Calculated properties

isolated Ti⁰–Ge⁰ atom pair, ΔE = E_pair − ΣE_atom, lowest electronic state identified
functional: scalar-relativistic LDA
remark: not checked against measurements
pair interaction energy at an interatomic distance of 0.6 Å: 653.1 eV
pair interaction energy at an interatomic distance of 0.7 Å: 387.0 eV
pair interaction energy at an interatomic distance of 0.8 Å: 243.4 eV
pair interaction energy at an interatomic distance of 0.9 Å: 155.0 eV
pair interaction energy at an interatomic distance of 1 Å: 97.90 eV
pair interaction energy at an interatomic distance of 1.1 Å: 61.49 eV

isolated Kr⁰–Bi⁰ atom pair, ΔE = E_pair − ΣE_atom, lowest electronic state identified
functional: scalar-relativistic r2SCAN
remark: not checked against measurements; lacks spin-orbit coupling, which matters here
pair interaction energy at an interatomic distance of 1.8 Å: 15.12 eV
pair interaction energy at an interatomic distance of 2 Å: 7.819 eV
pair interaction energy at an interatomic distance of 2.2 Å: 4.271 eV
pair interaction energy at an interatomic distance of 2.4 Å: 2.595 eV
pair interaction energy at an interatomic distance of 2.6 Å: 1.769 eV
pair interaction energy at an interatomic distance of 2.8 Å: 0.981 eV

pristine (0001) facet of α-phase Al2O3, Si atom (bonded to H and 3 Cl, and to O of the surface) of intact adsorbed SiHCl3, adsorbed at a surface density of 0.73 × 10¹⁴ per cm²
functional: PBEsol ΔSCF on r2SCAN+rVV10 geometries
remark: its lab check passed, but had no case like this; at best metastable, as a reacted form is lower; a bond of the surface opens
Si 2p3/2 binding energy (referenced to the vacuum level of the adsorbate-free surface, calibrated to one measured line): 108.55 eV

splitting of chemisorbed SiBrCl into adsorbed SiBr and a chlorine adatom on Si-terminated Mo3Si(110)
functional: rev-vdW-DF2
length of the breaking Cl-Si bond in the transition state: 2.92 Å
ν_imag of the transition state (magnitude, slab frozen): 149 cm-1
net Bader charge of the adsorbate at the transition state: -0.56 e
ΔZPE‡ (forward): -0.02 eV

antipolar orthorhombic (Pbca) HfO2 with Si on 3.12% of the cation sites, stress-free, one quasi-random Hf31SiO64 cell
functional: LDA
remark: not checked against measurements
E − E_Pca2_1: -6.4 meV per formula unit

exit-channel complex of the gas-phase AlH(CH3)2 + AlCl3 → AlH(CH3)Cl + Al(CH3)Cl2 ligand exchange, S = 0
functional: ωB97X-D3(BJ)
Al–C separation for the bond that undergoes scission in the reaction: 4.12 Å
MBO of the Al–C bond that breaks in the reaction: 0.00
Al–Cl separation for the bond that undergoes scission in the reaction: 4.07 Å
MBO of the Al–Cl bond that breaks in the reaction: 0.00
Al–Cl distance (bond formed in the reaction): 2.10 Å
Mayer bond order of the Al–Cl bond formed in the reaction: 1.18

Ta-site Rh in amorphous Ta4N, mean value over the sites sampled
functional: r²SCAN
remark: not checked against measurements; a learned potential made the glass
energy of substitution with Rh and Ta chemical potentials taken from the bulk elements: -0.07 eV

the gas-phase reaction RhCp(CO)2 + H2 → RhH(CO)2 + CpH
functional: ωB97M(2)//PBE0-D3(BJ)
remark: not checked against measurements
reaction enthalpy at 298 K: 206.4 kJ mol⁻¹

the reaction SiHCl* → SiCl* + H* on NbSi2(10-12)
functional: non-spin-polarized r2SCAN+rVV10//rev-vdW-DF2 in VASP
remark: the same calculation in rev-vdW-DF2 missed its lab check; these minima needn't be the lowest
intrinsic forward barrier from the minimum immediately before the transition state: 0.023 eV
reverse activation energy relative to the adjacent product-side local minimum: 0.233 eV

adsorbed Ti atom on the Si termination of C49 TiSi2(021), ideal bulk termination
functional: PBEsol
remark: not checked against measurements; uses lower magnetic states in which it wasn't relaxed; another, rearranged cut of this plane is lower; this ideal face wouldn't be stable in equilibrium
E_f^eff at 300 °C (relative to stoichiometric bulk): 1.32 eV

the aqueous cleavage of the Si-O bond of Si(OH)3-OB(OH)2 (a cluster model of borosilicate glass) by HF, 3 further explicit waters, etchant at 1 mol/L, associative path
functional: PBE0-D3(BJ)/SMD//B3LYP-D4
remark: this method missed its lab check
ΔG of the reactant complex vs. separated reactants (25 °C): 7.0 kJ mol⁻¹
Gibbs free energy of the first transition state (Si-F bond formation) relative to the separated reactants at 25 °C: 61.0 kJ mol⁻¹
Gibbs free energy at 25 °C of adduct intermediate Int1 referenced to the infinitely separated reactants: 29.2 kJ mol⁻¹
Gibbs energy ΔG of the 2nd intermediate (addition complex) relative to the infinitely separated reactants at 25 °C: 33.9 kJ mol⁻¹
Gibbs free energy of the product complex relative to the separated reactants at 25 °C: -5.9 kJ mol⁻¹

OH-covered a-InGaZnO4 with 6.9 OH nm⁻², reaction O-H* + O-SiH2(NEt2)* → (O)2SiH2* + HNEt2 (later ligand exchange; following O-H* + SiH2(NEt2)2 → O-SiH2(NEt2)* + HNEt2; the grafted Si is bonded to one O of the surface), periodic surface cell, 1.16 nm²
functional: r2SCAN+rVV10
remark: not checked against measurements; one patch of a glass that a learned potential made
energy change of reaction to the separated products at the most favorable site identified: 0.17 eV

conversion of adsorbed RhCl(CO)2 and adsorbed hydrogen into adsorbed Rh(CO)2 and adsorbed HCl on Rh(211)
functional: optB88-vdW//rev-vdW-DF2
remark: the same calculation in rev-vdW-DF2 missed its lab check; probably too high; no saddle, and the path may rise further; a reactant or product has no intact minimum
energy of the highest point on the proposed path relative to the reactants adsorbed separately: 1.86 eV

the gas-phase dissociative ionization e⁻ + GeMe3(CH2Ph) → GeMe2(CH2Ph)⁺ + CH3 + 2 e⁻
functional: r2SCAN-D4//ωB97X-D3(BJ)
remark: not checked against measurements
thermodynamic threshold (T = 0 K): 9.17 eV

non-crystalline In-Ga oxide of metal composition In:Ga = 2:1, O atom (bonded to 3 In and 1 Ga at 1.83 to 2.49 Å), defect-free quenched configuration #1
functional: r2SCAN with semicore states
remark: such values missed their lab check; a learned potential made the glass
¹⁷O quadrupolar coupling constant C_Q: 3.96 MHz

amorphous Ta2O5 with 4.7 OH per nm², reaction O-H* + Hf(OtBu)4 → O-Hf(OtBu)3* + tBuOH (Hf(OtBu)4 = tetrakis(tert-butoxo)hafnium), 1.27 nm² cell, gas at 10 Pa
functional: transition-state theory on HSE06-D3(BJ)//r2SCAN+rVV10
remark: not checked against measurements; one patch of a glass that a learned potential made; the slab has a lower form
Ea for desorption of the gaseous product (Arrhenius, 250 °C): 0.79 eV
log10(k_des/s⁻¹) of the gaseous product at 250 °C: 11.5